First-principles data

With HSE06 on r²SCAN geometries, we obtain for an H atom (neighbours Ga at 1.54 Å (which has 3 O); nearest O at 2.86 and 2.86 Å) at an O vacancy holding one H (charge -1; as H on metal; the missing O was bonded to 3 In and 1 Ga; nearest metals Ga at 1.9 Å, In at 2.6 Å, In at 2.7 Å, In at 3.1 Å and Ga at 3.2 Å) in low-density amorphous InGaZnO4 (5.53 g/cm³) (remark: such values missed their lab check, which had only other elements; a learned potential made the glass; metals trap two of the electrons, and in HSE06 such forms are almost never as stable as charge +1; includes a lasting rearrangement of the glass) a quadrupole coupling C_Q of ²H of 0.078 MHz and a field-gradient asymmetry η of 0.03.